Calculated properties

Task: estimate the r²SCAN+rVV10 result for Ba2FeZnN (P4/mmm, no. 123) (remark: not the ground state; doubtful).
Answer: density of states within about 0.2 eV of the Fermi level 0.665 states/eV per atom

Task: estimate the GGA-PBEsol result for Ag2HgSiSe3Te (Cm) (+1.5% biaxial strain in the (010) plane, other dimensions held).
Answer: density of states within about 0.2 eV of the Fermi level 0.070 states/eV per atom, energy relative to the unstrained cell 4.120 meV/atom and mean in-plane stress, positive in tension 1.663 GPa

Q: What does vdW-DF give for In5N3As2 (R3m) (remark: doubtful)?
A: The density of states within about 0.2 eV of the Fermi level is 0.091 states/eV per atom.

Q: What does r²SCAN+rVV10 give for Rh5InAl4 (P4/mmm, no. 123)?
A: The density of states within about 0.2 eV of the Fermi level is 0.263 states/eV per atom.

Task: estimate the MS-B86bl result for TiRh7 (Fm-3m, no. 225) ((110) in-plane biaxial strain of +2%, no out-of-plane cell relaxation) (remark: doubtful: the k-mesh, or the interpolation on it, may be too coarse).
Answer: density of states within about 0.2 eV of the Fermi level 0.888 states/eV per atom

Q: What does r²SCAN give for A15 Cr3Pt?
A: The density of states within about 0.2 eV of the Fermi level is 1.383 states/eV per atom.

Task: estimate the LDA (VWN) result for Nb3TiC2Ge2 (P3m1, no. 156).
Answer: density of states within about 0.2 eV of the Fermi level 0.491 states/eV per atom

Q: What does r²SCAN+SOC give for Sc3Cu2Hg (P4/mmm, no. 123)?
A: The density of states within about 0.2 eV of the Fermi level is 0.610 states/eV per atom.